| Compound | Case | Method | Remark | Result |
|---|---|---|---|---|
| the reaction CHCCHCHCCHC* → CCHCHCCHC* + CH* on Ru(10-11) | - | rev-vdW-DF2 | this method missed its lab check; no saddle, as the path falls straight to the products | barrier along the proposed path, relative to the adsorbed reactant 0.22 eV |
| adsorbed-state conversion of Ti(NH)Br₄ into Ti(HBr)NBr₃ on (100)-oriented TiN with nitrogen/titanium surface termination | - | r2SCAN+rVV10//rev-vdW-DF2 | the same calculation in rev-vdW-DF2 missed its lab check; no saddle was found on the path | barrier along the proposed path, relative to the adsorbed reactant 1.50 eV |
| CHCHCCCH* → CHCHC* + CHC* on Ni/Si-terminated NiSi(111) | - | RPBE//rev-vdW-DF2 | no saddle was found on the path | barrier along the proposed path, relative to the adsorbed reactant 1.82 eV |
| Al(CH₃)₃Cl* → Al(CH₃)₃* + Cl* on the Al-terminated θ-CuAl₂(001) surface | - | r2SCAN+rVV10//rev-vdW-DF2 | the same calculation in rev-vdW-DF2 missed its lab check; no saddle, as the path falls straight to the products | barrier along the proposed path, relative to the adsorbed reactant 0.10 eV |
| SiClI* → SiI* + Cl* on the Si-terminated C54-TiSi₂(111) surface | - | r2SCAN+rVV10//rev-vdW-DF2 | the same calculation in rev-vdW-DF2 missed its lab check; no saddle was found on the path | barrier along the proposed path, relative to the adsorbed reactant 0.60 eV |
| reaction Cu(CF3C(O)CC(CF3)O)(vtms)* → Cu(vtms)* + CF3C(O)CC(CF3)O* on Cu(111) | vtms: vinyltrimethylsilane, SiC5H12 | optB88-vdW//rev-vdW-DF2 | the same calculation in rev-vdW-DF2 missed its lab check; no saddle was found on the path; the top lies below the separated reactants or products | barrier along the proposed path, relative to the adsorbed reactant 0.02 eV |
| SiH₂(ads) → SiH(ads) + H(ads) on the Ir(111) surface | - | rev-vdW-DF2 | this method missed its lab check; no saddle was found on the path | barrier along the proposed path, relative to the adsorbed reactant 0.00 eV |
| decomposition of surface-bound MoO(OH)Cl₂ to surface-bound MoOCl₂ and OH on silicon-terminated Mo₅Si₃(110) | - | rev-vdW-DF2 | this method missed its lab check; a bond is so stretched that an adsorbate may be little more than its pieces; the barrier may be far too high, as the path may not begin at the reactant's lowest pose; no saddle, as the path falls straight to the products | barrier along the proposed path, relative to the adsorbed reactant 0.45 eV |
| dissociation of adsorbed C₂H₂ into 2 adsorbed CH on Rh(111) at a C precoverage of 4.0 nm⁻² | lateral cell area: 1.01 nm² | rev-vdW-DF2 | this method missed its lab check on clean surfaces' barriers; the barrier may be far too high, as the top wasn't joined to the reactant; no saddle, as the path falls straight to the products | barrier along the proposed path, relative to the adsorbed reactant 0.74 eV; E_max(proposed path) − E(separately adsorbed products) 0.92 eV |
| the reaction Co(CH3C(O)CHC(CH2)O)(acac)2* → Co(acac)2* + CH3C(O)CHC(CH2)O* on Al/Co-terminated CoAl(110) | acac: acetylacetonate | RPBE//rev-vdW-DF2 | close to its periodic image, so may depend on the cell's size; no saddle was found on the path; the top lies below the separated reactants or products | barrier along the proposed path, relative to the adsorbed reactant -0.18 eV |
| Al(CH₃)₂Cl₂* -> Al(CH₃)₂Cl* + Cl* on γ-TiAl(110) with Al termination | - | RPBE//rev-vdW-DF2 | no saddle was found on the path | barrier along the proposed path, relative to the adsorbed reactant 0.85 eV |
| SiH₂CH₂CHCH₂* -> SiHCH₂CHCH₂* + H* on RhSi(011) with the MnP structure, Si-terminated, in the b < a < c setting | - | rev-vdW-DF2 | this method missed its lab check; no saddle was found on the path | barrier along the proposed path, relative to the adsorbed reactant 0.42 eV |